Compound, System, Theory, Remark, Distance from O to the nearest host atom [Å], Coordination number of O
added oxygen atom in amorphous Ir45Ta55, "mean over cells, at the highest saddle of the easiest endless path", r2SCAN, a learned potential made the glass, 1.98, 4
added oxygen atom in amorphous Ti35Al15N50, "ground-state site, average across supercells", r2SCAN, "a most stable site has a host atom moved to another place, and a lower one may have been missed; a learned potential made the glass", 1.80, 4
added oxygen atom in amorphous Ta50C25N25, "ground-state site, average across supercells", r2SCAN, "a most stable site has a host atom moved to another place, and a lower one may have been missed; a learned potential made the glass", 2.05, 3.7
added oxygen atom in amorphous Ta50N32O18, "mean over cells, at the highest saddle of the easiest endless path", r2SCAN, a learned potential made the glass, 1.95, 3.3
added oxygen atom in amorphous Ta75Si25, "mean over cells, at the highest saddle of the easiest endless path", r2SCAN, a learned potential made the glass, 1.99, 3.7